DFT results

Compound, Symmetry, Case, Functional, Remark, Result
corundum (Al2O3), -, "vanadium-for-aluminum substitution, net spin 1 μB at charge +1 and 2 μB at charge 0", DD-r2SCAN, -, (+/0) level relative to the valence band maximum 3.23 eV; (+/0) level's depth below the conduction band minimum 6.92 eV
zircon (ZrSiO4), -, "lanthanum–vacancy complex (La_{Zr}–Va_{O}), in its lowest form at each charge", DD-r2SCAN, not checked against measurements, "(+/−) level relative to the valence band maximum 4.37 eV; ∂(ε(+1/-1) − E_VBM)/∂P -5 meV/GPa; pressure coefficient of the (+1/-1) transition level relative to the conduction band, as depth below the CBM 31 meV/GPa"
zircon-type HfSiO4, -, palladium-for-silicon substitution (Pd_{Si}), r2SCAN with HSE06 band edges, less sure for a partly filled d or f shell; the host's gap may be too narrow, (2−/3−) level relative to the valence band maximum 5.10 eV; (2−/3−) level's depth below the conduction band minimum 2.14 eV
anatase TiO2, I41/amd, "vanadium (V, which isn't a vacancy) on Ti's site, net spin 1 μB at charge +2 and 0 μB at charge +1", HSE06 hybrid DFT, the same atoms are lower as another defect; the host itself traps this carrier about as well, (2+/+) level relative to the valence band maximum 0.69 eV; (2+/+) level's depth below the conduction band minimum 2.99 eV
ferroelectric LiNbO3, R3c, rhenium-for-lithium substitution (Re_{Li}), DD-RSH-CAM, "spin-orbit coupling matters here, and is left out; less sure for a partly filled d or f shell; a charge may not be stable", (5+/4+) level relative to the valence band maximum 2.84 eV; (5+/4+) level's depth below the conduction band minimum 3.35 eV; (4+/3+) level relative to the valence band maximum 3.05 eV; (4+/3+) level's depth below the conduction band minimum 3.14 eV
HfZrO4, Pc, "tantalum–vacancy complex (Ta_{Hf}–Va_{O}), an ordered alloy, in its lowest form at each charge", HSE06 hybrid DFT, not checked against measurements, "(+/0) level relative to the valence band maximum 4.54 eV; ∂(ε(+1/0) − E_VBM)/∂P 9 meV/GPa; pressure coefficient of the (+1/0) transition level relative to the conduction band, as depth below the CBM 2 meV/GPa"
F-for-Se substitution in suspended single-layer SnSe with puckered (phosphorene-like) structure, -, -, rev-vdW-DF2, its spin or shape changed in this method; such values missed their lab check, (+/−) level relative to the valence band maximum 0.75 eV; (+/−) level's depth below the conduction band minimum 0.26 eV; charge-state transition energy E(+1/-1) on the absolute vacuum scale -3.78 eV
Zn4SeS3, P-43m, "carbon-for-zinc substitution (C_{Zn}), an ordered alloy", r2SCAN with HSE06 band edges, the host's gap may be too narrow, (2+/+) level relative to the valence band maximum 0.76 eV; (2+/+) level's depth below the conduction band minimum 2.27 eV; (−/2−) level relative to the valence band maximum 2.58 eV; (−/2−) level's depth below the conduction band minimum 0.45 eV
baddeleyite-type HfO2, -, "tungsten–vacancy complex (W_{Hf}–Va_{Hf}), net spin 2 μB at charge +2 and 1 μB at charge +1", HISS, the same atoms are lower as another defect; the pair isn't bound at some charges; this method missed its lab check, (2+/+) level relative to the valence band maximum 1.50 eV; (2+/+) level's depth below the conduction band minimum 5.08 eV
interstitially incorporated Mo in amorphous Ga2O3, -, mean over cells' lowest sites, HSE06 on r2SCAN geometries, not checked against measurements; a learned potential made the glass; charge or spin leaves the guest in some cells; an electronic state is unsure; this method may prefer other sites, (5+/4+) level relative to the valence band maximum 2.06 eV
diamond-cubic Ge, Fd-3m, "Bi on Ge's site next to a vacancy of Ge, in its lowest form at each charge", HSE06 hybrid DFT, the spin is unsure, "(−/2−) level relative to the valence band maximum 0.43 eV; ∂(ε(-1/-2) − E_VBM)/∂P 5 meV/GPa; pressure coefficient of the (-1/-2) transition level relative to the conduction band, as depth below the CBM 45 meV/GPa"
cubic Dy2O3, -, "niobium-for-dysprosium substitution (Nb_{Dy}), on the 8a site with 6 O neighbours at a mean 2.28 Å", HSE06 hybrid DFT, less sure for a partly filled d or f shell; the host's gap may be too narrow, (2+/+) level relative to the valence band maximum 3.60 eV; (2+/+) level's depth below the conduction band minimum 1.86 eV; (+/0) level relative to the valence band maximum 4.53 eV; (+/0) level's depth below the conduction band minimum 0.93 eV; (0/−) level relative to the valence band maximum 5.15 eV; (0/−) level's depth below the conduction band minimum 0.32 eV
wurtzite GaN, P6_3mc, "beryllium–zinc complex (Be_{Ga}–Zn_{Ga}), net spin 0 μB at charge 0 and 1 μB at charge -1", HSE06 hybrid DFT, one charge is never the lowest (negative U), (0/−) level relative to the valence band maximum 0.41 eV; (0/−) level's depth below the conduction band minimum 2.80 eV
Al adatom on free-standing monolayer SnS (puckered), -, -, r2SCAN+rVV10, one charge is never the lowest in HSE06 (negative U); such values missed their lab check, (+/0) level relative to the valence band maximum 1.33 eV; (+/0) level's depth below the conduction band minimum 0.54 eV; charge-state transition energy E(+1/0) on the absolute vacuum scale -3.63 eV; (0/−) level relative to the valence band maximum 1.41 eV; (0/−) level's depth below the conduction band minimum 0.46 eV; charge-state transition energy E(0/-1) on the absolute vacuum scale -3.54 eV
Mg3CdTe4, P-43m, "tantalum interstitial defect (Ta_{i}), an ordered alloy", r2SCAN+rVV10 with HSE06 band edges, "a lower state may be missing; spin-orbit coupling matters here, and is left out; less sure for a partly filled d or f shell; the host's gap may be too narrow", (2+/+) level relative to the valence band maximum 1.80 eV; (2+/+) level's depth below the conduction band minimum 0.96 eV
corundum-type Ga2O3, -, rhodium-for-gallium substitution (Rh_{Ga}), r2SCAN with HSE06 band edges, less sure for a partly filled d or f shell; the host's gap may be too narrow, (2+/+) level relative to the valence band maximum 1.10 eV; (2+/+) level's depth below the conduction band minimum 3.54 eV; (+/0) level relative to the valence band maximum 1.92 eV; (+/0) level's depth below the conduction band minimum 2.72 eV